the reaction MoF5* → MoF4* + F* on Mo(110) precovered with 23.2 B per nm², 1.12 nm² cell by harmonic transition-state theory on rev-vdW-DF2 (remark: this method missed its lab check on clean surfaces' barriers; a ligand has nearly left the adsorbed molecule; the saddle has no imaginary mode on a rigid slab) => base-10 logarithm of the forward reaction rate constant in s⁻¹ at 200 °C 12.3, base-10 logarithm of the forward reaction rate constant in s⁻¹ at 300 °C 12.4, base-10 logarithm of the forward reaction rate constant in s⁻¹ at 400 °C 12.5
CH2CCH + O → CHCCH + OH reaction with all species adsorbed on Ru(10-11) by harmonic transition-state theory on RPBE//rev-vdW-DF2 => common logarithm of the rate constant of the forward reaction in s⁻¹ per site, at 200 °C and unit coverages -1.2, common logarithm of the rate constant of the forward reaction in s⁻¹ per site, at 300 °C and unit coverages 1.3, common logarithm of the rate constant of the forward reaction in s⁻¹ per site, at 400 °C and unit coverages 3.1, log10 of the site-normalized backward rate constant in s⁻¹ at unit coverages, 300 °C 2.7